We ran r2SCAN on Co6Cu2AgAl6 in Fmmm and found that its net magnetization is 0.54 μ_B/atom. When ordered VCl0.5I2.5 in Amm2 is calculated with LDA, the net magnetization is 0.49 μ_B/atom. We ran r2SCAN+rVV10 on FeTeMoO6 in P2_12_12 (remark: not the ground state) and found that its net magnetization is 0.44 μ_B/atom. We ran PBEsol on Co2Ni9As in P4/mmm ((001) in-plane biaxial strain of -0.8%) and found that its net magnetization is 0.65 μ_B/atom. We ran BEEF-vdW on Co2NiAl in Fm-3m and found that its net magnetization is 0.66 μ_B/atom. We ran PBEsol+SOC on CrPt5 in P4/mmm (remark: doubtful: the run may have ended in a false, metastable or unconverged electronic or spin state) and found that its net magnetization is 0.07 μ_B/atom. When Co2Ag3Al3 in P4/mmm (pressurized to 5 GPa) is calculated with PBEsol+SOC, the net magnetization is 0.10 μ_B/atom. When Co3PtAl4 in Im-3m is calculated with PBEsol, the net magnetization is 0.16 μ_B/atom.